When hexagonal Mg2LaZn3 [P6/mmm] is calculated with DFT-PBEsol, the density of states within about 0.2 eV of the Fermi level is 0.447 states/eV per atom, the shear modulus (Hill average) is 38.49 GPa, the Young's modulus (Hill average) is 94.65 GPa, the elastic constant C11 is 99.69 GPa, the elastic constant C12 is 36.90 GPa and the elastic constant C13 is 31.29 GPa. When trigonal ZrSn2Se4Te2 [P3m1] (-0.75% isotropic strain within the (0001) plane) is calculated with HSE06+D3(BJ), the density of states within about 0.2 eV of the Fermi level is 0.106 states/eV per atom, the energy relative to the unstrained cell is 1.053 meV/atom and the mean in-plane stress, positive in tension is -0.774 GPa. When tetragonal BaPt2As [I-42d] (uniaxial [110] strain of -3%, laterally clamped) is calculated with DFT (r2SCAN), the density of states within about 0.2 eV of the Fermi level is 0.261 states/eV per atom and the uniaxial stress, positive in tension is -2.772 GPa. When tetragonal Zr2N [I41/amd] (+3% isotropic strain within the (001) plane) is calculated with DFT-PBEsol, the density of states within about 0.2 eV of the Fermi level is 0.504 states/eV per atom, the energy relative to the unstrained cell is 30.70 meV/atom and the mean in-plane stress, positive in tension is 9.437 GPa. When hexagonal MgY2N [P63/mmc] is calculated with HSEsol, the density of states within about 0.2 eV of the Fermi level is 0.861 states/eV per atom. We ran r²SCAN+D3(BJ) on orthorhombic La4CuIn3 [Pmm2] (uniaxial [010] strain of +1%, laterally clamped) and found that its density of states within about 0.2 eV of the Fermi level is 0.812 states/eV per atom, its energy relative to the unstrained cell is 0.648 meV/atom and its uniaxial stress, positive in tension is 0.685 GPa. When hexagonal YNiBi [P63/mmc] is calculated with DFT-PBEsol (remark: doubtful: the k-mesh, or the interpolation on it, may be too coarse), the density of states within about 0.2 eV of the Fermi level is 0.420 states/eV per atom. We ran PBEsol+SOC on cubic NbFe4Pd [F-43m] and found that its density of states within about 0.2 eV of the Fermi level is 1.072 states/eV per atom, its largest spin moment on one atom is 1.978 μB and its largest orbital moment on one atom, in size is 0.052 μB. When orthorhombic TaZrC2 [Pmmn] (lattice parameters set to TaNbC2 values) is calculated with DFT (LDA), the density of states within about 0.2 eV of the Fermi level is 0.263 states/eV per atom. We ran hybrid DFT (HSE06) on B19 TiAu (+0.5% isotropic strain within the (001) plane) (remark: doubtful: the average over energy may be far from the value at the Fermi level itself, and can even change the other way) and found that its density of states within about 0.2 eV of the Fermi level is 0.505 states/eV per atom. When La2AlSi [Pmc21] is calculated with rev-vdW-DF2, the density of states within about 0.2 eV of the Fermi level is 1.001 states/eV per atom. We ran HSE12s on Ta2Ru2CN3 [Pmm2] and found that its density of states within about 0.2 eV of the Fermi level is 0.286 states/eV per atom. When tetragonal Pt5Au [P4/mmm] (at 10 GPa) is calculated with DFT (r2SCAN), the density of states within about 0.2 eV of the Fermi level is 1.363 states/eV per atom. When cubic LaYAgZn [F-43m] is calculated with AM05, the density of states within about 0.2 eV of the Fermi level is 1.076 states/eV per atom and the mean Fermi velocity is 2.990 10⁵ m/s. When trigonal In3AlAs2Bi2 [P3m1] (lattice parameters set to In3AlAs2Sb2 values) is calculated with DFT (r2SCAN), the density of states within about 0.2 eV of the Fermi level is 0.079 states/eV per atom. When rhombohedral Sn2Hg2SeTe3 [R3m] is calculated with rVV10, the density of states within about 0.2 eV of the Fermi level is 0.416 states/eV per atom. We ran DFT-PBEsol on cubic MgAgIn [F-43m] and found that its density of states within about 0.2 eV of the Fermi level is 0.401 states/eV per atom, its mean Fermi velocity is 10.96 10⁵ m/s, its shear modulus (Hill average) is 17.13 GPa, its Young's modulus (Hill average) is 46.87 GPa, its elastic constant C11 is 80.02 GPa and its elastic constant C12 is 48.80 GPa. When cubic TiNbTa4 [F-43m] (lattice parameters set to TiNbCr4 values) is calculated with TPSS, the density of states within about 0.2 eV of the Fermi level is 0.856 states/eV per atom. We ran r²SCAN+rVV10 on orthorhombic MgRhZn [Amm2] (+1% isotropic strain within the (100) plane) and found that its density of states within about 0.2 eV of the Fermi level is 0.245 states/eV per atom. We ran SCAN+rVV10 on tetragonal WPt3In2 [P4/mmm] and found that its density of states within about 0.2 eV of the Fermi level is 0.509 states/eV per atom. We ran hybrid DFT (HSE06) on ZrNb3C4 [I4/mmm] and found that its density of states within about 0.2 eV of the Fermi level is 0.283 states/eV per atom. We ran DFT (LDA) on Ti3IrRh2 [P4/mmm] and found that its density of states within about 0.2 eV of the Fermi level is 1.150 states/eV per atom. When tetragonal Rh2ZnIn [P4/mmm] is calculated with AM05, the density of states within about 0.2 eV of the Fermi level is 0.327 states/eV per atom and the mean Fermi velocity is 5.996 10⁵ m/s. We ran hybrid DFT (HSE06) on ScZrTi2P2 [I4mm] and found that its density of states within about 0.2 eV of the Fermi level is 0.502 states/eV per atom, its shear modulus (Hill average) is 92.94 GPa, its Young's modulus (Hill average) is 230.2 GPa, its elastic constant C11 is 226.9 GPa, its elastic constant C12 is 129.2 GPa and its elastic constant C13 is 77.53 GPa. We ran DFT (r2SCAN) on hexagonal SnFe3Ge2 [P6/mmm] and found that its density of states within about 0.2 eV of the Fermi level is 0.540 states/eV per atom, its spin polarisation near the Fermi level is -3.07 % and its largest spin moment on one atom is 2.408 μB. When anti-CdI2-type Ti2O [P-3m1] (+2% uniaxial strain along [1-100], other dimensions held) is calculated with HISS, the density of states within about 0.2 eV of the Fermi level is 0.234 states/eV per atom, the mean Fermi velocity is 5.394 10⁵ m/s, the energy relative to the unstrained cell is 5.738 meV/atom and the uniaxial stress, positive in tension is 7.686 GPa. When trigonal Ta3MoAl2C2 [P3m1] is calculated with DFT-PBEsol, the density of states within about 0.2 eV of the Fermi level is 0.348 states/eV per atom, the shear modulus (Hill average) is 129.4 GPa, the Young's modulus (Hill average) is 320.1 GPa, the elastic constant C11 is 356.2 GPa, the elastic constant C12 is 106.3 GPa and the elastic constant C13 is 143.2 GPa. When cubic Cr3Si [Pm-3n] is calculated with WC, the density of states within about 0.2 eV of the Fermi level is 0.692 states/eV per atom. When hexagonal Ru2Rh [P63/mmc] is calculated with optB88-vdW, the density of states within about 0.2 eV of the Fermi level is 0.996 states/eV per atom. When tetragonal TiVCN [P4mm] is calculated with DFT-PBEsol, the density of states within about 0.2 eV of the Fermi level is 0.534 states/eV per atom, the shear modulus (Hill average) is 202.9 GPa, the Young's modulus (Hill average) is 497.7 GPa, the elastic constant C11 is 560.0 GPa, the elastic constant C12 is 206.9 GPa and the elastic constant C13 is 141.2 GPa. When cubic CoPtSi [F-43m] (lattice parameters set to IrPtSi values) is calculated with DFT (LDA), the density of states within about 0.2 eV of the Fermi level is 0.593 states/eV per atom, the mean Fermi velocity is 5.055 10⁵ m/s and the largest spin moment on one atom is 0.000 μB. When orthorhombic MnCo [Pmma] (-0.5% isotropic strain within the (001) plane) is calculated with HSEsol, the density of states within about 0.2 eV of the Fermi level is 0.412 states/eV per atom, the mean Fermi velocity is 5.879 10⁵ m/s, the energy relative to the unstrained cell is 1.107 meV/atom and the mean in-plane stress, positive in tension is -3.839 GPa.